{"formula": "InGa3P2As2", "sg": "Cm", "case": "(010) surface, 8.0 Å film", "xc": "DFT (PBEsol)", "electron affinity [eV]": 4.08}
{"formula": "TaNbVW", "case": "(110) film, about 11 Å thick", "xc": "r2SCAN meta-GGA", "density of states within about 0.2 eV of the Fermi level [states/eV per atom]": 1.189}
{"formula": "InBPAs", "sg": "Pmm2", "case": "neutral P-on-As antisite, 32-atom cell", "xc": "HSE06 hybrid DFT", "density of states within about 0.4 eV of the Fermi level [states/eV per atom]": 0.016}
{"formula": "Cu3 Ga2 Mg1(10-10)", "sg": "#194", "case": "film 3.6 angstroms in thickness", "xc": "DFT (PBEsol)", "theoretical band gap [eV]": 0.00}